Simulation summary

Formula & Space group & Method & Renormalized bandgap at 300 K with phonons from r²SCAN [eV] \\
\hline
chalcopyrite CuAlS2 & - & HSE06's gap, shifted by Allen-Heine-Cardona theory (r2SCAN) and a learned potential's expansion (of a structure that only it relaxed) & 3.02 \\
orthorhombic BaYCuSe3 & Cmcm & HSE06's gap, shifted by Allen-Heine-Cardona theory (r2SCAN) and a learned potential's expansion (of a structure that only it relaxed) & 1.69 \\
AcTaO4 & I41/a & HSE06's gap, shifted by Allen-Heine-Cardona theory (r2SCAN) and a learned potential's expansion (of a structure that only it relaxed) & 5.63 \\
monoclinic AgZn6AlTe2S6 & Cm & HSE06's gap, shifted by Allen-Heine-Cardona theory (r2SCAN) and a learned potential's expansion (of a structure that only it relaxed) & 2.59 \\
orthorhombic Al3AsP2 & Cmc21 & HSE06's gap, shifted by Allen-Heine-Cardona theory (r2SCAN) and a learned potential's expansion (of a structure that only it relaxed) & 2.41 \\